First-principles data

Crystal	Space group	Case	Method	Remark	Result	experimental value
Al$_{2}$GaN$_{2}$As	#156	-	optB86b-vdW	-	density of states within about 0.4 eV of the Fermi level 0.131 states/eV per atom	-
In$_{2}$Ca$_{5}$	#15	In$_{\mathrm{i}}^{0}$ defect, 28-atom supercell, In-rich conditions	DFT-r2SCAN	-	formation energy -0.5 eV	-
W$_{5}$Ti$_{3}$	#12	-	HSEsol	-	density of states within about 0.4 eV of the Fermi level 0.709 states/eV per atom	-
CsCl-type RhIn	Pm-3m	Nb substituting for Rh, 1 in 16	DFT-HSE06	-	substitution energy 2.4 eV	-
Zn$_{4}$ScLa	#216	Sc$_{\mathrm{La}}^{0}$ defect, 24-atom cell, chemical potentials of the pure elements	PET-OMat-S (machine-learned potential)	-	formation energy 0.0 eV	-
rock salt PbSe	-	-	rSCAN	-	onset of strong absorption (10 per μm) 1.666 eV; reflectance at 589 nm 50.15 %; refractive index at 589 nm 5.528; extinction coefficient at 589 nm 1.318; refractive index at 193 nm 0.818; extinction coefficient at 193 nm 1.398	refractive index = 4.74 (at 10420 nm)
Ti$_{2}$ZrHfSe$_{8}$	#12	-	r2SCAN+rVV10	-	formation energy -1.4 eV per atom	-
ZrTa2C3	C2/c	(010) surface, 14.3 Å film	DFT-PBEsol	-	work function 3.4 eV	-
CdI2-type SiS$_{2}$	-	isolated sheet, 2L	DFT-PBEsol	-	computed band gap 1.3 eV	-
Sn$_{4}$Pb$_{8}$S$_{9}$BrSe$_{2}$	#8	far configuration	DFT-HSE06	doubtful: it includes the strain energy of another functional's geometry	interaction energy of the pair (negative for attraction) 0.118 eV	-
AuAg5	P4/mmm	(110) surface, 8.2 Å film	DFT-PBEsol	doubtful	density of states within about 0.2 eV of the Fermi level 0.305 states/eV per atom	-
ZrSi$_{2}$O$_{6}$(001) slab	#15	7.6 Å slab	DFT-r2SCAN	-	ionization potential 6.8 eV	-
GeSiO$_{4}$	#14	V$_{\mathrm{Ge}}^{0}$ defect, 36-atom cell, chemical potentials of the pure elements	rSCAN	doubtful: it includes the strain energy of another functional's geometry	formation energy 12.0 eV	-
AlGa$_{3}$B$_{4}$N$_{8}$	#8	Ga$_{\mathrm{B}}^{0}$ defect (site 2 of 3), 32-atom cell, chemical potentials of the pure elements	MACE-MPA-0 (machine-learned potential)	doubtful: it includes the strain energy of another functional's geometry	formation energy 1.9 eV	-
β-Pu$_{2}$O$_{3}$(0001) slab	-	11.7 Å slab	vdW-DF2	-	largest spin moment on one atom 4.965 μB	-
Mg2HfCu9	R-3m	Co substituting for Cu (site 1 of 3), 1 in 36	DFT-r2SCAN	doubtful: it includes the strain energy of another functional's geometry	substitution energy 0.8 eV	-
Ca2Cu3Ga2	C2/m	Zn substituting for Ga, 1 in 8	DFT-r2SCAN	-	substitution energy 0.5 eV	-
Cu$_{4}$Ir$_{3}$CoHf$_{4}$Sc$_{4}$	#215	-	DFT-PBEsol	-	formation energy -0.5 eV per atom	-
Al$_{4}$Cu$_{2}$NiIr	#35	Ir$_{\mathrm{Ni}}^{0}$ defect, supercell of 32 atoms	r2SCAN+rVV10	-	density of states within about 0.4 eV of the Fermi level 0.231 states/eV per atom	-
Al$_{4}$GaN$_{5}$(100) slab	#82	3.5 Å slab	DFT (LDA)	-	electron affinity 5.1 eV	-
In$_{3}$Ag$_{2}$RhLa$_{3}$	#157	Sn$_{\mathrm{In}}$ defect, 1-in-9 replacement	WC	-	density of states within about 0.4 eV of the Fermi level 0.864 states/eV per atom	-
Y$_{5}$P$_{4}$S(100) slab	#87	8.8 Å slab	DFT-PBEsol	-	surface energy 1.2 J/m²	-
Al$_{2}$Pd$_{2}$Ti$_{3}$	#166	-	DFT-r2SCAN	-	density of states within about 0.4 eV of the Fermi level 0.520 states/eV per atom; spin polarisation near the Fermi level 25.05 %; largest spin moment on one atom 1.291 μB	-
WMoS3Se	P-3m1	P substituting for S (site 2 of 3), 1 in 18	r2SCAN+D3(BJ)	-	lattice constant a 3.206 Å; lattice constant c 24.86 Å; mean distance from the doped site to its 3 nearest neighbours 2.393 Å; change in volume per atom -0.542 %	-
NiSiP$_{2}$(11$\bar{2}$0) slab	#156	8.6 Å slab	DFT (LDA)	-	density of states within about 0.2 eV of the Fermi level 0.398 states/eV per atom	-
MoP	#62	-	DFT-r2SCAN	-	density 7.255 g/cm³; mean distance to the nearest neighbour 2.455 Å; lattice constant a 5.725 Å; lattice constant b 3.251 Å; lattice constant c 6.243 Å; mean distance from P to its 8 nearest neighbours 2.578 Å	MoP (P-6m2): density = 7.271 g/cm³ (X-ray)
rock salt CrN	#225	Ta$_{\mathrm{Cr}}$ defect, 1-in-16 replacement	DFT-r2SCAN	not the ground state	density of states within about 0.4 eV of the Fermi level 0.192 states/eV per atom; spin polarisation near the Fermi level 16.55 %; largest spin moment on one atom 2.843 μB	-
Sn$_{2}$Ca$_{6}$NF	#139	Ge$_{\mathrm{Sn}}$ defect, 1-in-6 replacement	DFT-r2SCAN	-	substitution energy 0.5 eV	-
SnSb$_{2}$Te$_{4}$	#166	W$_{\mathrm{Sb}}$ defect, 1-in-8 replacement	rVV10	-	substitution energy 2.1 eV	-
Cu$_{4}$Sc$_{3}$Si$_{2}$(10$\bar{1}$0) slab	#189	21.9 Å slab	MACE-MPA-0 (machine-learned potential)	-	surface energy 1.7 J/m²	-
RuHf$_{2}$Ge$_{2}$	#127	V$_{\mathrm{Ru}}^{0}$ defect, 30-atom cell, chemical potentials of the pure elements	mBEEF	doubtful: it includes the strain energy of another functional's geometry	formation energy 2.5 eV	-
Al$_{2}$Cu$_{4}$HfSr	#187	Zn$_{\mathrm{Cu}}$ defect (7-fold site), 1-in-16 replacement	DFT-HSE06	-	substitution energy 0.0 eV	-